Q: What does LAK on r2SCAN geometries give for a Zn atom (bonded to 4 O; 3.93 Å from the defect) at an O vacancy holding two H (charge 0; as two H on metals; the missing O was bonded to 3 In; nearest metals In at 2.1 Å, In at 2.2 Å, In at 2.2 Å, In at 3.0 Å and In at 3.4 Å) in a-InGaZnO (In:Ga:Zn = 4:1:1) (remark: such values missed their lab check; a learned potential made the glass)?
A: The ⁶⁷Zn NQCC (C_Q) is -18.3 MHz.

Q: What does G0W0@ωB97X-D3(BJ)//ωB97X-D3(BJ) give for gaseous ZnEt(vinyl) (name: ethyl(vinyl)zinc) (remark: not checked against measurements)?
A: The electron binding energy of occupied level 2, numbered downward from the highest with degenerate levels taken together is 9.9 eV, the electron binding energy of occupied level 3, numbered downward from the highest with degenerate levels taken together is 11.0 eV, the electron binding energy of occupied level 4, numbered downward from the highest with degenerate levels taken together is 12.3 eV, the electron binding energy of occupied level 5, numbered downward from the highest with degenerate levels taken together is 12.7 eV, the electron binding energy of occupied level 6, numbered downward from the highest with degenerate levels taken together is 13.6 eV and the electron binding energy of occupied level 7, numbered downward from the highest with degenerate levels taken together is 14.3 eV.

Task: estimate the HSE06 on r2SCAN geometries result for an In atom (bonded to 5 O and 1 H; to 5 O without the defect; 2.20 Å from the defect) at interstitial H (charge -1; as H on metal; nearest metals In at 1.9 Å, In at 2.2 Å, Ga at 2.8 Å, Zn at 2.9 Å and In at 2.9 Å) in a-InGaZnO (In:Ga:Zn = 3:1:1) (remark: such values missed their lab check, which had only other elements; a learned potential made the glass; usually not the lowest form at this charge).
Answer: ¹¹⁵In quadrupole coupling C_Q (eQV_zz/h) -269 MHz

Q: What does PBEsol ΔSCF on HSE06 geometries give for a Hf atom (bonded to 5 O at 1.99 to 2.46 Å and 2 F at 2.16 to 2.26 Å; bonded to the added F; 0.7 Å into the orthorhombic Hf0.5Zr0.5O2 from the interface) at an O vacancy with added 2 F (charge 0; 0.7 Å into the orthorhombic Hf0.5Zr0.5O2 from the interface) in a stack of orthorhombic Hf0.5Zr0.5O2(100) on amorphous SiO2 (remark: atoms' shifts narrowly missed their lab check; one small model of the interface; the alloy is an ordered stand-in; the frozen core made Hf's shifts 21% too large in test molecules)?
A: The Hf 4f core-level binding energy shift, referenced to the mean line inside orthorhombic Hf$_{0.5}$Zr$_{0.5}$O$_2$ without the defect is 0.90 eV, the initial-state part of the Hf 4f CLS referenced to the defect-free o-Hf$_{0.5}$Zr$_{0.5}$O$_2$ mean line is 0.69 eV and the final-state term of ΔE$_B$(Hf 4f) relative to the mean E$_B$ inside defect-free orthorhombic Hf$_{0.5}$Zr$_{0.5}$O$_2$ is 0.21 eV.